beta-ZnPrPO (space group R-3m) by r2SCAN -> bulk modulus B 103 GPa
Sn9Ga (space group I-4) by r2SCAN -> room-temperature resistivity 29.5 μΩ-cm
Mo3W3Mg4O16 (space group P3m1), temperature: 300, mass of: Mg, mass: 65.4 by Boltzmann equation in PET-MAD, on a structure that the potential relaxed and DFT didn't, with Mg's mass set to 65.4 -> κC/(κP + κC) at T = 300 K (MLIP-based phonon BTE, mass substitution on one element) 1.73 %, Γ_4ph/Γ_total of heat-carrying modes (300 K, MLIP-based BTE, modified mass for one element) 2.6 %, Λ50 at 300 K (phonon BTE, MLIP, mass of one element changed) 68.8 nm, κL along a at 300 K (MLIP + BTE, one element's mass changed) 15.50 W m⁻¹ K⁻¹, κL along b at 300 K (BTE, MLIP, one element's mass modified) 15.50 W m⁻¹ K⁻¹, lattice thermal conductivity along the c axis at 300 K (BTE, machine-learning potential) with the atomic mass of one element changed 6.57 W m⁻¹ K⁻¹
In4AgSe5 (space group I4/m) by r2SCAN -> net spin moment 0.00 μB per atom
Al3In2Sb5 (space group C2), temperature: 300, bands: hse06, carriers: electrons, doping: 19 by phonons at Γ and the response to a field (r2SCAN+rVV10) -> εs (AMSET input) 13.2, effective polar optical phonon energy ħω_po 26 meV
Al4CuZr (116) surface (space group I4/mmm) by r2SCAN -> surface energy σ 1.18 J m-2
HgIn2S4 (space group Fd-3m) by r2SCAN+rVV10 -> calculated band-gap energy 0.98 eV; vs experimental value: band gap 2.0 eV (spinel, 300 K, direct, optical)
BaPbHf2B4O12 (space group R-3) by r2SCAN -> calculated band-gap energy 4.75 eV
BiO2 (space group P6_3/mmc) by r2SCAN -> net spin moment 0.00 μB per atom
SnPtS4 (space group R-3m) by TASK -> calculated TASK lowest direct band gap minus fundamental band gap 0.45 eV
Zr(SeO3)2 (space group P21/c) by the Bethe-Salpeter equation (on r2SCAN's bands) -> lowest singlet exciton binding energy from the Bethe–Salpeter equation 0.736 eV, energy separation from S1 to the first bright excitonic state 20 meV, energy spacing from the lowest singlet exciton (S1) to the first nondark one 20 meV, total oscillator strength of the lowest bright exciton 0.34 per nm³, lowest bright exciton oscillator strength for optimally polarised light 1.0 per nm³, exciton singlet–triplet splitting 479.6 meV
pyrochlore Pt2Lu2O7 by HSE06 -> heat of formation -2.07 eV per atom
In3LaS6 (space group P2_1/m) by phonons at Γ and the response to a field (r2SCAN) -> εs (AMSET input) 20.9, effective polar optical phonon energy ħω_po 31 meV
Sc2Mg2LiAsS4 (space group C2/m), carriers: holes by HSE06 with spin-orbit coupling where it matters, at 300 K -> m*_DOS,h (HSE06) 0.86 m_e
Tl4Ge8S3 (space group P-3m1), wavelength: 850, thickness: 1500, diameter: 20, bias: 2, gap: HSE06, bands: hse06 by AMSET (on HSE06's bands) -> electron mobility in the photodiode 420.9 cm² V⁻¹ s⁻¹, mobility μp of holes in the photodiode material 117.1 cm² V⁻¹ s⁻¹
Ti5B4C3 (space group P-3m1) by r2SCAN, harmonic -> lowest zone-centre optical mode frequency calculated with r2SCAN (negative if imaginary) 151 cm^-1, max. phonon frequency at q = 0 (r2SCAN, without NAC) 882 cm^-1, lowest cell-doubling phonon frequency (r2SCAN, negative if imaginary) 81 cm^-1, r2SCAN imaginary soft-mode frequency (most negative value, 0 if none) 0 cm^-1, highest frequency in the r²SCAN phonon dispersion 882 cm^-1, r2SCAN phonon frequency averaged over all modes 502 cm^-1
VLiO3 (space group R-3) by r2SCAN+rVV10 -> shear elastic modulus 59 GPa, Young's modulus (Y) 150 GPa
Ti7Hf3O20 (space group P2_1/c) by HSE06 -> heat of formation -3.29 eV per atom
AlCdGe3Si3AsS (11-23) surface (space group R3m) by r2SCAN (remark: may be polar) -> surface energy σ 1.08 J m-2
BeCr2Si3 (11-22) surface (space group P3_112) by r2SCAN -> surface energy σ 1.95 J m-2
CsTmCoS3 (space group Cmcm) by r2SCAN+rVV10 -> heat of formation -1.63 eV per atom
rock-salt CaPo, temperature: 300, bands: hse06, carriers: electrons, doping: 19 by strained cells' stresses (r2SCAN+rVV10) -> input longitudinal modulus for the AMSET calculation 69 GPa
Mg3BiSb5 (space group I212121), temperature: 900, bands: hse06, carriers: electrons, doping: 19 by strained cells' stresses (r2SCAN+rVV10) -> input longitudinal modulus for the AMSET calculation 50 GPa
ZrPb6O8 (space group P2_1/c) by r2SCAN -> heat of formation -1.72 eV per atom